At the r²SCAN+rVV10 level, monoclinic SrNb2O6(010) on a tetragonal MgF2(100) substrate, fit 2 shows a work of separation of 1.14 J/m2, a shortest interatomic distance across the interface of 1.99 Å and an interface dipole potential step ΔV of -1.24 eV.
According to r²SCAN+rVV10 with HSE06 band edges, rhombohedral RhF3(10-14) on top of monoclinic MgWO4(110) has a valence band offset (film relative to the substrate) of 0.412 eV and a conduction band offset (film relative to the substrate) of -1.20 eV.
According to r²SCAN+rVV10, hexagonal InN(0001)A on a rhombohedral Cs2O(0001) substrate has a work of separation of 0.555 J/m2, a shortest interatomic distance across the interface of 3.34 Å and an interface dipole potential step ΔV of 2.66 eV.
At the HSE06 + spin-orbit coupling level, Al0.8125Ga0.1875As/AlAs on GaAs(001) shows a conduction band offset (second layer relative to the first layer) of -0.108 eV, a valence band offset (first layer relative to the second layer) of 0.112 eV, a computed band gap Eg of the first layer of 1.97 eV and a computed band gap Eg of the second layer of 1.97 eV.
At the r²SCAN+rVV10 with HSE06 band edges level, a hexagonal TaB2(0001) contact on tetragonal Cu2ZnSiTe4(103) (remark: this method failed a lab check: a barrier's change between two metals on one substrate) shows an electron barrier height of 0.617 eV and a hole barrier height of 0.261 eV.
At the r²SCAN+rVV10 with HSE06 band edges level, a cubic Nb(100) contact on rhombohedral CaPtF6(11-20) (remark: this method failed a lab check: a barrier's change between two metals on one substrate) shows an electron barrier height of 1.56 eV and a hole barrier height of 3.08 eV.
At the r²SCAN+rVV10 with HSE06 band edges level, a hexagonal La(0001) contact on hexagonal WSe2(0001) (remark: this method failed a lab check: a barrier's change between two metals on one substrate) shows an electron barrier height of 0.443 eV and a hole barrier height of 0.972 eV.
According to r²SCAN+rVV10, Fm-3m TiN(100) on Cmce KO(010), fit 2 (remark: this method failed a lab check: work of separation) has a work of separation of 0.425 J/m2.
At the r²SCAN level, ScAlSi (Cmcm, No. 63) shows a net spin moment of 0.00 μB/atom.
According to r²SCAN+rVV10 with HSE06 band edges, a vertical LaOCl/TiNBr heterostructure of monolayers has a conduction band offset (top layer relative to the bottom layer) of 3.20 eV.
At the r²SCAN+rVV10 with HSE06 band edges level, orthorhombic MgB7(011) on top of trigonal SiO2(10-10) shows a valence band offset (film relative to the substrate) of 4.03 eV and a conduction band offset (film relative to the substrate) of -1.68 eV.
According to r²SCAN+rVV10, I41/a BaWO4(001) on Pm-3m BaSnO3(100) has a work of separation of 1.41 J/m2, a shortest interatomic distance across the interface of 2.07 Å and an interface dipole potential step ΔV of -0.00681 eV.
According to r²SCAN, Ni2Ge on Si(001) has an interface energy per unit area of 0.499 J/m2.
According to r²SCAN+rVV10, monoclinic Ba2TiO4(10-1) on a cubic PbS(110) substrate has a work of separation of 0.865 J/m2, a shortest interatomic distance across the interface of 2.29 Å and an interface dipole potential step ΔV of -0.830 eV.
According to r²SCAN+rVV10, a vertical Mo0.75W0.25S2/ZrS2 heterostructure of monolayers has a binding energy per unit area of 15.8 meV Å⁻², a d_int of 3.31 Å and a potential step due to the interface dipole of -0.0756 eV.
At the r²SCAN+rVV10 level, hexagonal Cr2AlC(0001) on a W(111) (Im-3m) substrate shows a work of separation of 4.94 J/m2, a shortest interatomic distance across the interface of 2.22 Å and a work function of the film minus that of the substrate of 0.370 eV.